DFT results

compound & system & method & remark & initial-state chemical shift of the Zn 1s binding energy from its mean in the defect-free film [eV] & ΔEB(Zn 1s, initial state) with respect to the same site in the defect-free cell [eV] \\
\hline
amorphous InGaZnO4 of low density (5.24 g/cm³) & Zn atom (bonded to 3 O and 1 H; to 4 O without the defect; 1.65 Å from the defect) at an O vacancy holding one H (charge -1; as H on metal; the missing O was bonded to 1 Ga and 2 Zn; nearest metals Zn at 1.6 Å, Ga at 1.7 Å, Zn at 2.1 Å, Zn at 2.8 Å and Zn at 3.7 Å) & r2SCAN & not checked against measurements; a learned potential made the glass; it may ionize in a larger cell; metals trap two of the electrons, and in HSE06 such forms are almost never as stable as charge +1; without the cell's charged background, about 0.2 eV higher per unit of positive charge; with the core hole its sign may differ & 0.07 & -0.19 \\